First-principles data

Calculations on the gold zinc germanide Au8ZnGe2 in C2/m with r2SCAN yield a N(EF) of 0.28 per eV per atom.

Calculations on V12RuGe3 in Pmmm with r2SCAN yield a N(EF) of 0.91 per eV per atom.

With r2SCAN, we obtain for Ba3Ag2In4 intermetallic in C2/m a N(EF) of 0.66 per eV per atom.

With r2SCAN, we obtain for the plutonium cobalt carbide PuCoC2 in Amm2 a N(EF) of 0.32 per eV per atom.

With r2SCAN, we obtain for CuAu6In2 intermetallic in P4_2/mnm a N(EF) of 0.24 per eV per atom.

Calculations on V4NiGa intermetallic in Cmmm with r2SCAN yield a N(EF) of 0.62 per eV per atom.

Calculations on Y2MnCo3 intermetallic in P6_3/mmc with r2SCAN yield a N(EF) of 0.71 per eV per atom.

With r2SCAN, we obtain for the zirconium titanium nickel arsenide Zr2TiNi4As4 in Pm a N(EF) of 0.24 per eV per atom.

Calculations on ScHfRuIr intermetallic in F-43m with r2SCAN yield a N(EF) of 0.20 per eV per atom.

With r2SCAN, we obtain for CaCdGe in P-62m a N(EF) of 0.043 per eV per atom.

With r2SCAN, we obtain for Ta4GaSiC2 in P-6m2 a N(EF) of 0.32 per eV per atom.

With r2SCAN, we obtain for NbNi4Ag intermetallic in F-43m a N(EF) of 0.54 per eV per atom.

Calculations on NbNi12Zn3 intermetallic in P4/mmm with r2SCAN yield a N(EF) of 0.56 per eV per atom.

With r2SCAN, we obtain for the calcium titanium rhodium silicide Ca2TiRh5Si2 in P4/mbm a N(EF) of 0.30 per eV per atom.

With r2SCAN, we obtain for Ca2Ga3Sn intermetallic in Cm a N(EF) of 0.36 per eV per atom.

With r2SCAN, we obtain for the hafnium titanium arsenide HfTiAs in I4/mmm a N(EF) of 0.44 per eV per atom.

With r2SCAN+rVV10, we obtain for Y4SbTe2Se in P2/m a N(EF) of 0.43 per eV per atom.

With r2SCAN, we obtain for Mg6CoSn2 intermetallic in P-62m a N(EF) of 0.47 per eV per atom.

Calculations on Fe4Rh2Pd2Pt in C2/m with r2SCAN yield a N(EF) of 0.59 per eV per atom.

With r2SCAN, we obtain for marcasite-type CoSe2 a N(EF) of 0.28 per eV per atom.

With r2SCAN, we obtain for PtCu4Zn4 intermetallic in I4/mmm a N(EF) of 0.31 per eV per atom.

Calculations on the titanium gold silicide Ti5Au2Si2 in Cmce with r2SCAN yield a N(EF) of 0.78 per eV per atom.

With r2SCAN, we obtain for Mg2AgAl in Pmmm a N(EF) of 0.31 per eV per atom.

Calculations on CsNa4Hg3F12 in Im-3 with r2SCAN yield a N(EF) of 0.76 per eV per atom.

Calculations on the cobalt silicide Co2Si in Pbcm with r2SCAN yield a N(EF) of 0.43 per eV per atom.

With r2SCAN, we obtain for Zr2AuAl intermetallic in I4/mmm a N(EF) of 0.90 per eV per atom.

With r2SCAN, we obtain for Sn5Bi intermetallic in P6/mmm a N(EF) of 0.43 per eV per atom.

Calculations on TiRhPtAl intermetallic in I-4m2 with r2SCAN yield a N(EF) of 0.22 per eV per atom.

Calculations on YCu2GaAl in P4/nmm with r2SCAN yield a N(EF) of 0.47 per eV per atom.

With r2SCAN, we obtain for PtAu2Sn4 intermetallic in C2/m a N(EF) of 0.33 per eV per atom.

Calculations on Ta3Nb2W4 in C2/m with r2SCAN yield a N(EF) of 0.75 per eV per atom.

With r2SCAN, we obtain for LaPdCuP2 in I-4m2 a N(EF) of 0.33 per eV per atom.